Calculated properties

r2SCAN molecular dynamics predicts that the recoil ejection of SiO from the surface of β-Si$_3$N$_4$(10$\bar{1}$0) (bare, then 2 N exchanged for 3 O, 3.0/nm²) (outward-normal kick to the whole SiO group incl. shared ligands, 2 Si-N, 1 Si-O and 1 O-Si bonds to the surface, Si 0.88 Å below the highest atom, 1.32 nm² cell, 0 K, one trajectory, 13.9 eV recoil, departing fragment = kicked atoms plus ligands that stayed on them, minus any that broke away) has a normal-component kinetic energy of the leaving fragment at 7.15 fs of 10.72 eV, a normal-component kinetic energy of the leaving fragment at 15.75 fs of 6.25 eV, a normal-component kinetic energy of the leaving fragment at 27.02 fs of 3.11 eV, a normal-component kinetic energy of the leaving fragment at 43.82 fs of 1.66 eV, a normal-component kinetic energy of the leaving fragment at 63.62 fs of 1.03 eV and a normal-component kinetic energy of the leaving fragment at 86.82 fs of 1.14 eV.
r2SCAN molecular dynamics gives the recoil ejection of HfF from the surface of amorphous HfO$_2$ (6.7 OH per nm²) after substitution of F for OH at 1.7 per nm² (centre-of-mass kick of 17.91 eV on HfF along the outward normal, anchored by 5 Hf-O bonds, Hf 3.22 Å under the highest atom, 1.19 nm² cell, 0 K, one trajectory, fragment defined as the kicked atoms plus attached ligands, excluding any that came off) (remark: may be off, as the trajectory didn't conserve energy well; a learned potential made the glass) a normal-component kinetic energy of the leaving fragment at 133.3 fs of 2.53 eV, a normal-component kinetic energy of the leaving fragment at 164.43 fs of 2.28 eV, a normal-component kinetic energy of the leaving fragment at 198.84 fs of 1.92 eV, a normal-component kinetic energy of the leaving fragment at 236.04 fs of 1.66 eV, a normal-component kinetic energy of the leaving fragment at 272.04 fs of 2.17 eV and a normal-component kinetic energy of the leaving fragment at 305.04 fs of 2.49 eV.
r2SCAN molecular dynamics predicts that the recoil ejection of SiF2 from the surface of low-quartz SiO$_2$(0001) slab, 9.7 geminal silanols per nm², after OH → F exchange at 6.3 per nm² (centre-of-mass kick of 17.77 eV on SiF$_2$ along the outward normal, anchored by 2 Si-O bonds, Si 1.28 Å under the highest atom, 1.44 nm² cell, 0 K, one trajectory, fragment defined as the kicked atoms plus attached ligands, excluding any that came off) (remark: may be off, as the trajectory didn't conserve energy well) has a normal-component kinetic energy of the leaving fragment at 278.23 fs of 0.19 eV and a normal-component kinetic energy of the leaving fragment at 344.23 fs of 0.37 eV.
r2SCAN molecular dynamics predicts that the recoil ejection of GaCl from the surface of bare amorphous InGaZnO$_4$ plus 7.7 HCl/nm² (kick along the outward normal to the group GaCl as a whole with ligands that it shared with its neighbours, which has 3 Ga-O, 1 Ga-Cl and 1 Cl-Zn bonds to the surface and whose Ga lies 4.11 Å below the highest atom, 1.16 nm² cell at 0 K, one trajectory after a recoil of 12.54 eV, the departing fragment being the kicked atoms with any ligands that hung on them, less any that have broken away) (remark: may be off, as the trajectory didn't conserve energy well; a learned potential made the glass) has a normal-component kinetic energy of the leaving fragment at 380.26 fs of 0.24 eV and a normal-component kinetic energy of the leaving fragment at 441.58 fs of 0.45 eV.